First-principles data

When Pb2AlNbO6 [#25] (+0.75% biaxial strain parallel to (001)) is calculated with LDA, the V/N is 12.0 A^3/atom.
We ran LDA on TaTiCrC [P-3m1] and found that its V/N is 12.4 A^3/atom.
We ran LDA on NiPt [P-6m2] (+1.2% uniaxial strain along [0001]) (remark: doubtful) and found that its strain-induced change in total energy is 1.692 meV per atom.
We ran MACE-MPA-0 (machine-learned potential) on GaSiGe2 [P1] (P1 order with 62% unlike pairs) and found that its V/N is 18.3 A^3/atom.